Task: estimate the ωB97M-V//r2SCAN+rVV10 result for the reaction O-H* + HfCp2Me2 → O-Hf(C5H5)2Me* + CH4 (HfCp2Me2 = bis(cyclopentadienyl)dimethylhafnium) on β-Si3N4(0001) with 6.0 OH and 6.0 NH per nm² (1.50 nm² cell) (remark: r2SCAN+rVV10 missed its lab check on barriers; the slab has a lower form).
Answer: reaction barrier from the adsorbed state 0.62 eV and TS energy relative to separated reactants -0.15 eV

Q: What does PBEsol (partly with r2SCAN force constants) + T-matrix and Boltzmann transport give for a substitutional zinc impurity at the carbon site (Zn_C) in beta-SiC (q = +1, S = 3/2, without phonon–carrier scattering, n_def = 1×10²⁰ cm⁻³) (remark: the same calculation in r2SCAN missed its lab check on dopants that give free carriers; leaves out scattering by the defect's spin or reorientation; may not be converged in the phonon mesh; from a small supercell, whose images affect the defect strongly)?
A: The κ_lat at 300 K with the defects modeled as pure mass disorder is 234 W/(m K).

Q: What does r2SCAN give for F_O in amorphous In-Ga-Zn-O (In:Ga:Zn = 2:1:2) (charge +1, as a fluoride ion, with F bonded to Zn at 2.00 Å, Zn at 2.11 Å, In at 2.24 Å) (remark: a learned potential made the glass)?
A: The highest harmonic LVM wavenumber of the defect in a rigid host is 390 1/cm and the net atomic charge of that F from Bader analysis is -0.80 e.

Task: estimate the r2SCAN result for an O atom (bonded to 1 Ga and 2 Zn; 3.50 Å from the defect) at an O vacancy (charge +2; the missing O was bonded to 1 In and 3 Zn; nearest metals Zn at 1.9 Å, Zn at 2.1 Å, In at 2.2 Å, Zn at 2.5 Å and Zn at 3.6 Å) in amorphous In-Ga-Zn-O (In:Ga:Zn = 1:1:4) (remark: not checked against measurements; a learned potential made the glass; without the cell's charged background, about 0.2 eV higher per unit of positive charge; with the core hole its sign may differ).
Answer: initial-state O 1s binding energy relative to the average for oxygen in the defect-free film -0.36 eV and initial-state ΔBE(O 1s) vs. the same atom without the defect 0.17 eV

Task: estimate the transition-state theory on r2SCAN+rVV10 result for the reaction O-Hf(MeCp)2(OMe)* + O3 → O-Hf(MeCp)(OMe)(MeCpO3)* (oxidant's insertion; following O-H* + Hf(MeCp)2Me(OMe) → O-Hf(MeCp)2(OMe)* + CH4; the grafted Hf is bonded to one O of the surface) on α-cristobalite SiO2(101) with 4.9 single Si-OH groups per nm² (1.63 nm² supercell) (remark: not checked against measurements; one determinant describes ozone poorly).
Answer: log10 of the rate coefficient in s⁻¹ for the barrier crossing out of an intermediate at 100 °C 11.4, log10 of the rate coefficient in s⁻¹ for the barrier crossing out of an intermediate at 200 °C 11.6, log10 of the rate coefficient in s⁻¹ for the barrier crossing out of an intermediate at 300 °C 11.8 and log10 of the rate coefficient in s⁻¹ for the barrier crossing out of an intermediate at 400 °C 11.9

Q: What does RPBE//rev-vdW-DF2 give for the dissociation of adsorbed SiCl2 into adsorbed SiCl and Cl on Co/Si-terminated CoSi(100) with 10.2 preadsorbed O atoms per nm² (supercell area of 1.17 nm²) (remark: the surface itself rearranges; the layer rearranges into a lower form than its reference; an adsorbed state may be short-lived; the layer has a lower arrangement that the search missed; the saddle has no imaginary mode on a rigid slab; may include a further rebuilding of the surface)?
A: The reverse activation energy relative to the separately adsorbed products is 1.02 eV.

Q: What does transition-state theory on r2SCAN+rVV10 give for bis(ethylcyclopentadienyl)ruthenium adsorbed on a full inhibitor layer of 1,2,4-triazole (bound by triazole → C2H3N3*; 3.8 per nm²) on bare ruthenium(0001) (lateral cell area 1.57 nm², under 10 Pa of gas) (remark: not checked against measurements; with estimated vibrations)?
A: The log10 θ_eq of the intact molecule at 250 °C, neglecting reactions is -6.6.

Q: What does r2SCAN give for a silicon interstitial (Si_i) in diamond cubic Si (net charge +2 e) (remark: such values missed their lab check; one k-point can split like atoms by about 0.3 eV; the frozen core may make Si's shifts 10 to 20% too large)?
A: The initial-state ΔBE(Si 2p) vs. defect-free crystal (single atom at r = 0.0 Å from defect center) is 2.02 eV, the initial-state chemical shift of the Si 2p binding energy with respect to the defect-free host, averaged over 4 atoms located 2.5 Å from the center of the defect is 1.14 eV, the initial-state chemical shift of the Si 2p binding energy with respect to the defect-free host, averaged over 6 atoms located 2.8 Å from the center of the defect is 0.98 eV and the initial-state chemical shift of the Si 2p binding energy with respect to the defect-free host, averaged over 5 atoms located 4.5 Å from the center of the defect is 0.55 eV.

Q: What does ωB97M-V//PBE0-D3(BJ) give for the gas-phase reaction CH3CH2CH2CH3 → CH3CH2CH2 + CH3 (remark: not checked against measurements)?
A: The enthalpy of reaction at 298 K is 374.6 kJ mol⁻¹.

Q: What does LC-ωPBE-D3(BJ)/SMD//B3LYP-D4 give for the cleavage of the Si–O bond by aqueous F⁻ in the Si(OH)3-OSiF3 cluster model of SiO2 (1 M etchant, 3 more waters treated explicitly, associative channel) (remark: this method missed its lab check; the change with temperature is unreliable)?
A: The common logarithm of the transition-state theory (TST) rate per bond per second in 1 molar etchant at 80 °C is 5.9.

Task: estimate the HSE06-D3(BJ)//r2SCAN+rVV10 result for the reaction Zn(CH3)* + F* + CH4(g) → Zn(CH3)2* + HF(g) at the added Zn atom (originally bonded to 5 F) on (110) surface of ZnF2 with one extra ZnF2 unit (1.65 nm² supercell) (remark: not checked against measurements; a state may be metastable).
Answer: reaction energy of the ligand's uptake 1.86 eV

Task: estimate the ωB97M-V//ωB97X-D3(BJ) result for the appearance of C⁺ from gas-phase CBr under electron impact (co-products: Br + 2 e⁻) (remark: not checked against measurements).
Answer: thermochemical reaction threshold ΔE(0 K) 14.62 eV

Q: What does r2SCAN + T-matrix and Boltzmann transport give for a substitutional selenium impurity at the arsenic site (Se_As) in cubic BAs (defect charge +1, conc. 1E20 cm-3, temp. 300 K, relaxation-time approx., w/o free-carrier scattering) (remark: this method missed its lab check on dopants that give free carriers)?
A: The phonon frequency at 50% cumulative lattice thermal conductivity is 5.1 THz and the mean free path below which phonons carry 50% of the heat is 540 nm.

Q: What does r2SCAN give for a vacancy of In next to interstitial H in InGaZnO4 (P2/m) (Ga and Zn ordered in rows, charge -2, Cs symmetry, local vibrational mode: the highest of 3, mainly a stretch of O-H)?
A: The harmonic frequency shift on replacing the defect's hydrogen with deuterium is -977.1 1/cm, the H/D wavenumber ratio in the harmonic approximation on deuteration of the defect is 1.374 and the ¹⁶O → ¹⁸O isotope shift of the harmonic frequency for an O atom 0.98 Å from the defect H atom is -11.7 1/cm.

Q: What does optB88-vdW//rev-vdW-DF2 give for NH3* dissociation to NH2* + H* on NH/Mo(110) with 7.1 NH species/nm² (supercell area of 1.12 nm²) (remark: the same calculation in rev-vdW-DF2 missed its lab check on clean surfaces' barriers; the layer has a lower arrangement that the search missed; counts from the reactant's rearranged layer; the search may have missed a lower arrangement of the layer; any barrier to entering the layer is left out)?
A: The transition-state energy referenced to the vapor-phase reactant is -0.05 eV.

Q: What does HSE06 give for beta-Mn-type Mo3Al2C (DFT-r2SCAN optimised crystal structure)?
A: The average Fermi velocity is 2.66 ×10⁵ m/s.